Relaxed structures from a DFT study of Au on Ga's site at the Ga core of the 90° Shockley partial in GaAs (F-43m)

They can include metastable forms and reference structures, such as a clean host or a free molecule. Learned potentials proposed many of the starting structures, and made any amorphous part.

The defect in the dipole's cell (As288AuGa287, charge -2), relaxed in r2SCAN:
576
Lattice="19.6274 -19.6999 0.0151 21.968 19.6999 -0.0305 0 0 16.0337" pbc="T T T"
As 20.449 -16.833 0.022
Ga 22.739 -16.008 0.019
As 22.632 -13.552 0.011
As 15.68 -13.544 0.025
Ga 17.997 -12.719 0.023
As 10.983 -10.267 0.029
As 17.966 -10.255 0.013
Ga 20.285 -9.44 0.009
As 20.315 -6.98 0.005
Ga 22.633 -6.159 -0.002
Ga 29.462 -6.243 0.005
Ga 8.588 -6.141 0.022
As 8.501 -3.69 0.032
As 36.187 -3.728 0.029
Ga 3.82 -2.874 0.023
As 38.168 -0.428 0.005
Ga 1.153 0.41 0.017
As 35.436 2.807 0.022
As 7.676 2.89 0.017
As 21.134 2.868 -0.011
As 14.368 3.023 -0.006
Ga 37.74 3.69 0.011
Ga 16.645 3.765 0.005
As 30.606 6.09 0.023
As 16.718 6.201 0.004
As 23.582 6.154 -0.007
Ga 32.948 6.937 0.016
Ga 19.009 7.005 -0.004
Ga 25.916 6.96 -0.003
As 12.136 9.437 -0.014
As 25.946 9.423 -0.002
As 19.025 9.453 0
Ga 14.432 10.24 0.019
Ga 28.273 10.241 0.011
Ga 21.323 10.271 -0.006
As 21.283 12.724 -0.006
As 28.242 12.705 0.001
Ga 16.665 13.531 0.005
Ga 23.586 13.542 -0.007
As 23.483 15.997 -0.012
Ga 18.824 16.819 -0.001
Ga 31.737 -2.997 0.106
As 3.51 -0.416 0.056
Ga 35.805 0.33 0.082
Ga 7.893 0.417 0.138
Ga 30.6 3.599 0.062
As 14.393 12.673 0.053
Ga 13.843 0.645 0.258
As 32.211 -0.683 0.426
Ga 11.633 0.634 1.362
As 12.249 -3.593 1.873
As 28.734 -0.482 1.94
Ga 24.31 0.416 1.924
As 10.982 2.963 1.92
As 16.988 -16.828 2.033
Ga 19.287 -15.997 2.029
As 19.177 -13.54 2.021
As 26.054 -13.501 1.997
Ga 14.471 -12.756 2.03
Ga 21.481 -12.723 2.015
As 14.466 -10.267 2.014
As 21.438 -10.267 2.01
As 28.308 -10.241 1.992
Ga 30.619 -9.481 2
Ga 9.819 -9.403 2.035
Ga 16.798 -9.434 2.019
Ga 23.741 -9.445 2.004
As 30.608 -7.061 1.996
As 16.831 -6.962 2.015
As 23.757 -6.992 2.002
As 9.829 -6.911 2.021
Ga 19.169 -6.152 2.009
Ga 26.06 -6.179 1.994
Ga 12.181 -6.068 1.955
As 5.021 -3.683 2.039
As 19.289 -3.691 2.007
As 26.142 -3.726 1.991
Ga 21.628 -2.862 1.994
Ga 28.447 -2.935 1.985
Ga 14.68 -2.803 1.978
Ga 35.089 -2.826 2.041
As 15.191 -0.388 2.036
As 21.946 -0.413 1.973
Ga 17.482 0.415 2.021
Ga 39.309 0.414 1.99
As 4.249 2.871 2.014
As 17.721 2.873 2.003
As 24.636 2.864 1.978
Ga 34.184 3.528 2.042
Ga 20.023 3.702 2
Ga 27.018 3.651 1.984
Ga 6.503 3.76 1.973
Ga 13.227 3.838 1.974
As 34.11 6.047 2.013
As 27.092 6.125 1.994
As 20.131 6.158 1.999
As 13.279 6.257 2.002
Ga 29.445 6.926 2.034
Ga 8.709 7.033 1.957
Ga 15.58 7.007 2.006
Ga 22.44 6.985 1.998
As 15.584 9.441 2.016
As 22.473 9.443 2
As 29.465 9.417 2.014
Ga 17.871 10.267 2.003
Ga 24.788 10.264 2.001
As 17.827 12.712 2.002
As 24.759 12.724 2.001
Ga 20.115 13.536 1.998
Ga 27.076 13.557 2.007
As 20.007 15.983 1.992
Ga 22.286 16.815 1.989
As 22.006 19.274 1.981
Ga 32.883 -6.218 2.086
As 32.85 -3.796 2.132
Ga 7.337 -2.804 2.069
As 34.644 -0.439 2.071
Ga 4.626 0.42 2.09
As 31.727 2.726 2.092
As 6.979 -0.355 2.235
Ga 31.048 0.322 2.268
As 11.784 -0.364 3.654
Ga 11.197 -2.752 3.918
Ga 27.626 0.385 3.903
Ga 35.966 0.379 3.902
Ga 9.868 3.82 3.939
As 20.444 -16.828 4.038
Ga 22.733 -15.998 4.033
As 15.697 -13.539 4.029
As 22.624 -13.546 4.024
Ga 18.011 -12.715 4.026
Ga 24.914 -12.721 4.015
As 10.984 -10.276 4.031
As 17.975 -10.255 4.019
As 24.868 -10.275 4.011
Ga 27.16 -9.463 3.998
Ga 13.307 -9.402 4.014
Ga 20.293 -9.44 4.016
As 20.319 -6.982 4.011
As 27.155 -7.034 4
As 13.325 -6.914 3.991
Ga 29.465 -6.311 3.994
Ga 22.634 -6.159 4.006
Ga 15.677 -6.111 4.021
Ga 8.674 -6.009 4.028
As 29.464 -3.902 3.974
As 22.741 -3.703 4
As 36.239 -3.734 4.012
As 15.773 -3.643 4.027
As 8.703 -3.498 4.031
Ga 3.779 -2.886 4.029
Ga 25.057 -2.881 3.992
Ga 18.152 -2.849 4.014
As 3.433 -0.431 4.036
As 25.317 -0.428 3.975
As 38.296 -0.425 4.036
Ga 1.126 0.415 4.022
Ga 14.073 0.408 4.043
Ga 20.854 0.42 4.012
As 28.151 2.811 4.01
As 35.468 2.828 4.037
As 14.297 2.881 3.959
As 21.156 2.872 3.998
As 7.584 3.008 3.999
Ga 16.589 3.694 3.999
Ga 23.491 3.698 3.987
Ga 37.767 3.701 4.007
As 16.686 6.149 4.006
As 9.853 6.25 3.951
As 23.599 6.161 3.995
Ga 32.948 6.927 4.012
Ga 12.144 7.036 4.001
Ga 18.984 6.973 4.001
Ga 25.932 6.979 3.994
As 19.01 9.425 4.002
As 12.134 9.461 4.004
As 25.972 9.451 3.999
Ga 14.44 10.233 4.022
Ga 21.309 10.254 4.004
Ga 28.305 10.29 4.008
As 14.42 12.661 4.044
As 21.269 12.707 4.004
As 28.308 12.777 4.002
Ga 16.689 13.526 4.013
Ga 23.569 13.528 4.003
As 23.454 15.981 4
Ga 18.873 16.82 4.008
As 18.508 -0.406 4.064
Ga 30.594 3.566 4.088
As 30.605 6.068 4.058
Ga 31.692 -3.027 4.152
Ga 8.068 0.615 4.27
As 31.213 -0.627 4.636
Ga 10.306 0.606 5.29
As 28.893 -0.606 5.737
As 34.893 -0.449 5.929
As 10.949 2.923 5.912
As 19.176 -13.537 6.038
As 26.054 -13.503 6.033
Ga 14.516 -12.712 6.03
Ga 21.481 -12.722 6.034
As 21.437 -10.266 6.025
As 14.489 -10.243 6.015
As 28.312 -10.245 6.001
Ga 30.615 -9.461 6.021
Ga 9.82 -9.406 6.031
Ga 16.816 -9.425 6.023
Ga 23.74 -9.446 6.018
As 16.847 -6.963 6.015
As 23.756 -6.995 6.013
As 30.609 -7.034 6.021
As 9.829 -6.914 6.027
Ga 19.179 -6.152 6.016
Ga 26.061 -6.192 6.006
Ga 12.175 -6.062 6.01
As 5.002 -3.707 6.022
As 19.299 -3.695 6.011
As 26.132 -3.747 5.999
As 12.23 -3.574 6.006
Ga 28.437 -3 5.956
Ga 21.634 -2.866 6.007
Ga 35.104 -2.911 6.009
Ga 7.307 -2.818 6.01
As 21.944 -0.417 6.019
Ga 24.265 0.433 5.991
Ga 39.371 0.429 6.029
As 4.242 2.874 6.026
As 17.703 2.87 6.007
As 24.616 2.877 6.001
Ga 13.238 3.724 5.968
Ga 20.018 3.692 5.999
Ga 26.983 3.688 5.984
Ga 34.268 3.678 6.035
Ga 6.504 3.757 6.026
As 34.163 6.144 6.021
As 13.262 6.173 5.987
As 20.125 6.152 6.005
As 27.08 6.151 6.005
Ga 8.714 7.019 5.967
Ga 15.558 6.976 6.008
Ga 22.438 6.975 6
Ga 29.431 6.952 6.031
As 15.574 9.417 6.022
As 22.47 9.433 6.006
As 29.46 9.434 6.017
Ga 17.869 10.239 6.007
Ga 24.786 10.25 6.004
As 17.836 12.683 6.006
As 24.752 12.71 6.004
Ga 20.12 13.527 6.014
Ga 27.067 13.538 5.999
As 20.02 15.978 6.014
Ga 22.299 16.818 6.015
As 22.063 19.283 6.039
As 16.989 -16.822 6.053
Ga 19.291 -15.994 6.05
Ga 32.907 -6.257 6.064
As 32.88 -3.828 6.11
Ga 14.639 -2.784 6.054
As 6.753 -0.406 6.076
Ga 4.477 0.411 6.06
Ga 17.33 0.424 6.066
As 31.934 2.803 6.111
As 14.949 -0.334 6.182
Ga 32.627 0.414 6.337
As 10.177 -0.414 7.56
Ga 27.866 0.406 7.844
Ga 10.822 -2.791 7.915
As 25.466 -0.42 7.924
Ga 35.942 0.374 7.937
Ga 9.883 3.79 7.925
As 15.686 -13.536 8.044
As 22.641 -13.542 8.039
Ga 18.005 -12.713 8.042
Ga 24.927 -12.695 8.037
As 10.982 -10.262 8.041
As 17.97 -10.251 8.034
As 24.889 -10.247 8.025
Ga 13.315 -9.426 8.021
Ga 20.289 -9.436 8.029
Ga 27.189 -9.434 8.009
As 13.351 -6.952 7.994
As 20.318 -6.977 8.025
As 27.203 -6.987 8.01
Ga 22.636 -6.155 8.017
Ga 29.508 -6.188 8.018
Ga 8.597 -6.134 8.032
Ga 15.694 -6.138 8.023
As 36.23 -3.78 8.009
As 8.509 -3.678 8.024
As 15.813 -3.678 8.021
As 22.751 -3.696 8.011
As 29.563 -3.736 8.001
Ga 3.817 -2.879 8.044
Ga 18.171 -2.865 8.02
Ga 25.071 -2.862 7.994
As 18.486 -0.418 8.04
As 38.254 -0.433 8.016
Ga 7.917 0.394 8.041
Ga 20.817 0.422 8.011
As 28.187 2.846 7.963
As 35.459 2.819 8.039
As 7.65 2.871 7.997
As 21.133 2.871 8.013
As 14.375 3.014 7.999
Ga 23.47 3.701 8.004
Ga 37.768 3.703 8.03
Ga 16.653 3.765 8.009
As 30.607 6.09 8.03
As 9.847 6.219 7.962
As 16.715 6.199 8.014
As 23.581 6.158 8.01
Ga 32.944 6.946 8.018
Ga 12.146 6.996 7.987
Ga 19.007 7.002 8.011
Ga 25.915 6.964 8.012
As 12.136 9.424 7.994
As 19.023 9.448 8.017
As 25.948 9.427 8.014
Ga 14.433 10.221 8.028
Ga 28.275 10.247 8.021
Ga 21.323 10.263 8.013
As 21.284 12.715 8.018
As 28.247 12.712 8.01
Ga 16.69 13.482 8.008
Ga 23.586 13.535 8.014
As 23.482 15.989 8.016
Ga 18.856 16.802 8.016
As 20.462 -16.826 8.06
Ga 22.752 -15.999 8.053
As 3.499 -0.422 8.123
Ga 1.17 0.418 8.095
Ga 30.606 3.597 8.061
As 14.406 12.656 8.059
Ga 31.883 -3.009 8.173
Ga 13.894 0.632 8.235
As 32.448 -0.621 8.644
Ga 11.621 0.663 9.153
As 34.697 -0.604 9.803
As 12.224 -3.581 9.882
As 28.75 -0.469 9.91
Ga 24.307 0.421 9.943
As 10.996 2.953 9.9
As 19.178 -13.536 10.044
As 26.075 -13.539 10.026
Ga 14.471 -12.752 10.046
Ga 21.483 -12.72 10.038
As 14.463 -10.265 10.037
As 21.442 -10.264 10.03
As 28.313 -10.264 10.008
Ga 30.618 -9.498 10.01
Ga 9.818 -9.405 10.047
Ga 16.796 -9.435 10.039
Ga 23.745 -9.44 10.028
As 30.603 -7.075 10.009
As 16.831 -6.965 10.041
As 23.766 -6.987 10.019
As 9.829 -6.915 10.032
Ga 19.167 -6.153 10.03
Ga 26.071 -6.171 10.009
Ga 12.176 -6.062 9.964
As 19.287 -3.692 10.033
As 26.156 -3.716 9.997
Ga 35.103 -3.019 10.028
Ga 21.625 -2.861 10.012
Ga 28.464 -2.926 9.998
Ga 14.652 -2.804 10
As 21.946 -0.413 10.002
Ga 39.286 0.423 10.039
As 4.284 2.866 10.044
As 17.699 2.873 10.023
As 24.632 2.867 9.996
Ga 34.158 3.556 10.03
Ga 6.558 3.71 10.01
Ga 20.009 3.699 10.02
Ga 27.015 3.652 10
Ga 13.233 3.842 9.974
As 27.09 6.126 10.009
As 34.103 6.064 10.019
As 20.123 6.157 10.018
As 13.277 6.258 10.011
Ga 29.441 6.931 10.04
Ga 8.726 7.003 9.98
Ga 15.581 7.001 10.02
Ga 22.435 6.981 10.017
As 15.584 9.433 10.03
As 22.471 9.439 10.02
As 29.463 9.419 10.025
Ga 17.872 10.258 10.025
Ga 24.787 10.258 10.019
As 17.828 12.703 10.03
As 24.76 12.719 10.021
Ga 20.116 13.529 10.022
Ga 27.078 13.546 10.021
As 20.007 15.98 10.024
Ga 22.289 16.813 10.018
As 21.983 19.271 10.035
As 16.996 -16.821 10.057
Ga 19.299 -15.991 10.057
Ga 32.892 -6.298 10.106
As 5.023 -3.693 10.052
Ga 7.347 -2.846 10.069
As 15.1 -0.379 10.107
Ga 4.674 0.418 10.109
Ga 17.418 0.418 10.068
As 31.705 2.758 10.116
As 32.854 -3.876 10.199
As 7.065 -0.387 10.182
Ga 31.023 0.367 10.346
As 11.489 -0.338 11.446
Ga 11.112 -2.739 11.918
Ga 27.649 0.378 11.911
As 15.677 -13.551 12.046
As 22.631 -13.551 12.041
Ga 17.998 -12.725 12.044
Ga 24.927 -12.739 12.034
As 10.981 -10.272 12.047
As 17.968 -10.264 12.037
As 24.872 -10.29 12.027
Ga 27.163 -9.479 12.013
Ga 13.3 -9.39 12.033
Ga 20.286 -9.446 12.032
As 20.318 -6.988 12.027
As 27.152 -7.047 12.013
As 13.313 -6.897 12.01
Ga 29.461 -6.328 12.012
Ga 22.632 -6.16 12.019
Ga 15.668 -6.104 12.041
Ga 8.665 -6.045 12.044
As 29.448 -3.917 11.987
As 22.742 -3.704 12.01
As 15.752 -3.636 12.049
As 8.676 -3.547 12.041
Ga 25.057 -2.879 11.997
Ga 18.136 -2.847 12.033
As 25.333 -0.427 11.978
As 38.08 -0.43 11.976
Ga 1.139 0.413 12.049
Ga 20.837 0.419 12.033
Ga 35.681 0.395 11.994
As 28.149 2.812 12.025
As 35.416 2.848 12.028
As 7.705 2.944 12.032
As 14.25 2.911 11.991
As 21.145 2.869 12.017
Ga 16.562 3.691 12.019
Ga 23.484 3.694 12.007
Ga 37.752 3.686 12.018
Ga 9.992 3.77 12.015
As 16.677 6.15 12.027
As 9.872 6.209 11.97
As 23.595 6.156 12.014
Ga 32.943 6.932 12.031
Ga 12.149 7.033 12.02
Ga 18.977 6.972 12.022
Ga 25.93 6.971 12.013
As 19.007 9.427 12.028
As 25.968 9.441 12.017
As 12.133 9.455 12.016
Ga 14.444 10.209 12.044
Ga 21.308 10.253 12.024
Ga 28.3 10.277 12.026
As 21.269 12.708 12.028
As 28.3 12.76 12.019
Ga 16.679 13.511 12.041
Ga 23.572 13.527 12.022
As 23.463 15.982 12.022
Ga 18.837 16.819 12.021
As 20.46 -16.829 12.058
Ga 22.752 -16.002 12.054
As 36.211 -3.742 12.072
Ga 3.795 -2.893 12.051
As 3.469 -0.436 12.053
As 18.478 -0.402 12.09
Ga 13.836 0.461 12.051
Ga 30.572 3.606 12.114
As 30.595 6.093 12.07
As 14.418 12.631 12.076
Ga 31.669 -3.045 12.191
Ga 8.134 0.531 12.227
As 31.138 -0.642 12.61
Au 10.394 0.372 13.496
As 28.861 -0.64 13.762
As 26.074 -13.54 14.039
Ga 21.471 -12.733 14.045
As 21.429 -10.276 14.038
As 28.311 -10.267 14.014
As 14.482 -10.241 14.031
Ga 23.732 -9.455 14.026
Ga 30.611 -9.477 14.037
Ga 16.811 -9.426 14.039
As 30.592 -7.055 14.04
As 16.844 -6.964 14.028
As 23.745 -7.005 14.024
Ga 19.178 -6.154 14.029
Ga 26.049 -6.208 14.018
Ga 12.156 -6.026 14.024
As 26.102 -3.762 14.007
As 5.016 -3.707 14.045
As 19.299 -3.698 14.02
As 12.178 -3.527 14.024
Ga 28.404 -3.038 13.976
Ga 21.636 -2.869 14.018
Ga 7.337 -2.849 14.038
As 21.96 -0.421 14.023
As 34.718 -0.445 14.038
Ga 4.556 0.416 14.049
Ga 24.287 0.426 14.004
Ga 39.224 0.409 14.011
As 4.273 2.87 14.037
As 11.017 2.884 14
As 17.68 2.87 14.026
As 24.618 2.872 14.016
Ga 6.554 3.709 14.05
Ga 20.003 3.688 14.016
Ga 26.984 3.679 14.008
Ga 13.224 3.793 14.018
As 20.12 6.149 14.023
As 27.081 6.144 14.024
As 34.154 6.14 14.037
As 13.282 6.225 14.016
Ga 8.73 6.997 13.983
Ga 15.575 7 14.035
Ga 22.435 6.972 14.018
As 22.47 9.431 14.024
As 29.458 9.434 14.038
Ga 24.787 10.248 14.022
Ga 17.871 10.262 14.032
As 17.828 12.707 14.042
As 24.755 12.709 14.021
Ga 20.111 13.544 14.028
Ga 27.072 13.535 14.021
As 20.001 15.998 14.029
Ga 22.285 16.825 14.023
As 21.972 19.283 14.011
As 16.963 -16.829 14.059
Ga 19.275 -16.007 14.055
As 19.163 -13.548 14.05
Ga 14.505 -12.713 14.051
Ga 9.82 -9.41 14.054
As 9.824 -6.918 14.05
Ga 32.888 -6.275 14.084
As 32.833 -3.859 14.14
Ga 35.035 -2.896 14.063
Ga 14.593 -2.76 14.065
As 6.877 -0.411 14.106
Ga 17.251 0.43 14.068
As 31.891 2.838 14.116
Ga 34.232 3.671 14.069
Ga 29.428 6.955 14.058
As 15.585 9.435 14.051
As 14.827 -0.302 14.172
Ga 32.389 0.428 14.368
As 10.133 -0.428 15.865
As 25.481 -0.429 15.946
Ga 27.889 0.391 15.887
Ga 9.928 3.803 15.941
Ga 24.917 -12.707 16.027
As 24.872 -10.264 16.029
Ga 27.169 -9.46 16.017
Ga 13.311 -9.416 16.036
As 27.165 -7.024 16.025
As 13.343 -6.938 16.003
Ga 15.69 -6.13 16.031
As 29.474 -3.82 16.014
As 15.806 -3.671 16.014
As 22.748 -3.699 16.026
Ga 18.168 -2.862 16.025
Ga 25.07 -2.869 16.015
Ga 10.802 -2.783 15.994
As 18.489 -0.416 16.01
Ga 20.823 0.419 16.004
As 28.189 2.838 15.986
Ga 23.472 3.697 16.019
As 9.848 6.232 15.998
Ga 12.145 7.012 16.016
